DFT results

Task: estimate the r2SCAN meta-GGA result for Al substituting for Ge (4-fold site) in SrAu2Ge2 in Cmme (1 in 12).
Answer: cell length a 6.310 angstrom, cell length b 6.342 angstrom, lattice parameter c 10.72 angstrom, mean distance between the dopant and its 4 nearest neighbours 2.585 angstrom and lattice volume change on a per-atom basis -0.340 %

Task: estimate the HSE06 hybrid DFT result for PdBaO3 in C2/m.
Answer: cell length a 10.06 angstrom, cell length b 5.706 angstrom, lattice parameter c 5.297 angstrom, ρ 6.494 g/cm3, average nearest-neighbor distance 2.138 angstrom and β angle of the conventional unit cell 101.0 degrees

Task: estimate the r2SCAN meta-GGA result for GaIn3As4 in P3m1.
Answer: cell length a 4.234 angstrom and lattice parameter c 13.96 angstrom

Q: What does r2SCAN meta-GGA give for Zr3Hf4N7 in C2/m?
A: The cell length a is 5.569 angstrom, the cell length b is 3.215 angstrom and the lattice parameter c is 18.55 angstrom.